First-principles data

When Sn2Ge3SiN8 [R3m] is calculated with PBEsol, the total (electronic + ionic) dielectric constant is 18.9.

When Li3Cu [Fm-3m] is calculated with r2SCAN+D3(BJ)-ATM, the DOS near EF (about ±0.2 eV) is 0.346 states/eV per atom, the average Fermi velocity is 7.716 10⁵ m/s, the isotropically averaged Drude plasma energy is 6.527 eV and the product of resistivity and electron mean free path, averaged over directions is 10.02 10⁻¹⁶ Ω m².

When ScPdAs [Pnma] is calculated with r2SCAN, the highest phonon frequency at q = 0 for the cell used in the calculation is 267.6 cm^-1.

When iridarsenite (iridium diarsenide) [P21/c] is calculated with HSE06, the calculated minimum direct band gap is 1.561 eV.

When Al8Ga [I4/mmm] is calculated with HSE06 (remark: doubtful: it includes the strain energy of another functional's geometry), the formation energy is 0.02 eV atom⁻¹.

When Sr2InO3Cl [P4/nmm] (lattice parameters set to Ba2InO3Cl values) is calculated with LC-ωPBE, the calculated VBM–CBM gap is 8.65 eV.

We ran HSE12 on TiVCu2Ge4 [P4mm] and found that its calculated VBM–CBM gap is 0.00 eV.

When zinc monoselenide [P3m1] (+3% (0001) biaxial strain, out-of-plane dimension fixed) is calculated with PBEsol (remark: doubtful), the average ε∞ is 7.535 and the long-wavelength refractive index n∞ averaged over polarisation directions is 2.745. Experimentally, unstrained ZnSe (F-43m) has a refractive index of 2.4 (infrared). Experimentally, unstrained ZnSe (cubic, F-43m) has an electronic permittivity of 5.9.

We ran PBEsol on ZrNbWN3 [P-3m1] and found that its stiffness matrix element C33 is 572.9 GPa, its stiffness matrix element C44 is 116.3 GPa, its ν (Hill average) is 0.296, its polycrystalline longitudinal elastic wave velocity vl is 7.042 km/s, its polycrystalline transverse sound velocity is 3.791 km/s and its Debye temperature (elastic) is 572.4 K.

When TaWGe2Si2 [C2/m] is calculated with PBEsol, the polycrystalline longitudinal elastic wave velocity vl is 6.123 km/s, the polycrystalline transverse sound velocity is 3.818 km/s and the Debye temperature (elastic) is 512.3 K.

We ran r2SCAN on Ag2ScF5 [Immm] and found that its formation energy is -2.71 eV atom⁻¹.

We ran r2SCAN+rVV10 on Fe2Mn5CoAl4 [I4mm] and found that its DOS near EF (about ±0.4 eV) is 0.535 states/eV per atom, its spin polarisation of the electronic states near the Fermi level is -29.03 %, its largest atomic spin magnetic moment is 3.459 μ_B and its enthalpy of mixing ΔH_mix from the P4/mmm end members FeCo3Al2 and FeMn3Al2 is 25.26 meV per atom.

We ran PBEsol on IrRhZnGa [F-43m] (biaxially strained by +3% in the (110) plane) and found that its DOS near EF (about ±0.2 eV) is 0.264 states/eV per atom, its average Fermi velocity is 8.521 10⁵ m/s, its elastic strain energy is 26.17 meV per atom and its mean in-plane stress (negative in compression) is 9.734 GPa.

When MgZnGeO4 [Cmc21] is calculated with PBEsol, the CBM effective mass is 0.26 mₑ.

We ran HSE06+D3(BJ) on copper monoxide [Pnma] and found that its DOS near EF (about ±0.4 eV) is 0.374 states/eV per atom and its highest phonon frequency at q = 0 for the cell used in the calculation is 587.8 cm^-1.

When Rh2Ge [P-62m] is calculated with OFR2, the calculated VBM–CBM gap is 0.00 eV.